First-principles data

pristine RuAl(110), ordered monolayer of the alkyne C20H38 (R-C≡CH → RCC* + ½ H2, R = octadecyl), areal density 3.99 nm⁻², 1-molecule supercell; rev-vdW-DF2 (remark: this kind of calculation missed its lab check; r2SCAN+rVV10's magnetism here may be an artefact); film thickness from the topmost atom of the uncoated substrate to the topmost atom of the monolayer, ignoring hydrogen 18.0 Å